| Formula | System | Functional | Remark | Isotropic component of the aluminum-27 hyperfine interaction [MHz] | b(²⁷Al) = (A_∥ − A_iso)/2 [MHz] |
|---|---|---|---|---|---|
| 2H-aluminum nitride | point defect Sb_N, charge +2, spin 1, about Cs symmetry, nucleus: Al with 4 N at 1.87 to 2.04 Å, 1 Sb at 2.56 Å and 3 Al at 2.57 to 2.58 Å, 2.56 Å from the atom with the most spin | hybrid DFT (HSE06) | the isotropic part lacks core polarization | -19.3 | 2.81 |